Simulation summary

## cubic calcium indate (space group Fd-3m)
DFT-LDA results
remark: doubtful
harmonic mean of the directional hole effective masses: 1.752 m_e

## Cs2O8IBr (space group I-4m2)
r2SCAN meta-GGA results
remark: doubtful
harmonic mean of the directional hole effective masses: 5.219 m_e

## monoclinic ordered Sc0.5In0.5N (space group P2/m)
DFT (PBEsol) results
harmonic mean of the directional hole effective masses: 0.597 m_e
Voigt–Reuss–Hill shear modulus: 113.3 GPa
Hill-averaged Young's modulus: 284.7 GPa
Poisson's ratio (Voigt–Reuss–Hill average): 0.257
isotropic aggregate VP: 7.271 km s⁻¹

## AgAsO3 (space group C2/m)
r2SCAN meta-GGA results
remark: doubtful
harmonic mean of the directional hole effective masses: 0.992 m_e

## tetragonal Tl2ZrBr5I (space group I4mm)
DFT (PBEsol) results
harmonic mean of the directional hole effective masses: 0.924 m_e

## rhombohedral Cu2SnCl6 (space group R3)
TASK results
remark: doubtful
harmonic mean of the directional hole effective masses: 4.068 m_e

## trigonal CsGeO6I (space group P312)
r2SCAN meta-GGA results
remark: doubtful
harmonic mean of the directional hole effective masses: 2.867 m_e

## Cs2SrMnI5Br (space group I4mm)
HSEsol results
remark: doubtful
harmonic mean of the directional hole effective masses: 0.675 m_e

## ScInS2 (space group R3m)
r2SCAN meta-GGA results
harmonic mean of the directional hole effective masses: 0.316 m_e

## cubic RbNa2As (space group Fm-3m)
TASK results
harmonic mean of the directional hole effective masses: 0.517 m_e

## trigonal CsCdGaCl6 (space group P312)
r2SCAN meta-GGA results
remark: doubtful
harmonic mean of the directional hole effective masses: 3.211 m_e

## HfCl2IBr (space group Pc)
rVV10 results
harmonic mean of the directional hole effective masses: 1.674 m_e
Voigt–Reuss–Hill shear modulus: 6.70 GPa
Hill-averaged Young's modulus: 17.34 GPa
highest Γ-point phonon frequency of the simulation cell: 289.4 cm-1
mixing energy relative to HfCl2Br2 and HfCl2I2 in the P2/c structure: 3.982 meV/atom
Poisson's ratio (Voigt–Reuss–Hill average): 0.295

## tetragonal Pb4CdS5 (space group I4/m)
DFT (PBEsol) results
harmonic mean of the directional hole effective masses: 0.316 m_e
Voigt–Reuss–Hill shear modulus: 28.00 GPa
Hill-averaged Young's modulus: 72.73 GPa
second-order elastic constant C11: 119.5 GPa
second-order elastic constant C12: 43.42 GPa

## CsNaSn2Cl6 (space group R3)
DFT (PBEsol) results
harmonic mean of the directional hole effective masses: 0.516 m_e
second-order elastic constant C11: 16.23 GPa
second-order elastic constant C12: 12.87 GPa
second-order elastic constant C13: 11.37 GPa
second-order elastic constant C33: 15.69 GPa

## trigonal Cd6S3Se2Te (space group P3m1)
r2SCAN+rVV10 results
harmonic mean of the directional hole effective masses: 0.297 m_e

## rhombohedral BiScSb2S6 (space group R3m)
r2SCAN+D3(BJ) results
harmonic mean of the directional hole effective masses: 1.899 m_e